r2SCAN+rVV10 gives Ba3Ga2Te6 (space group C2/c) an average electron effective mass of 0.84 m_e.
r²SCAN gives NaPO3 (space group Pnma) an average electron effective mass of 0.54 m_e.
r2SCAN+rVV10 predicts that C10H8FNO4 (space group P-1) has an average electron effective mass of 8.50 m_e.
r2SCAN+rVV10 predicts that Rb2AuBr2Cl2 (space group P-1) has an average electron effective mass of 8.70 m_e.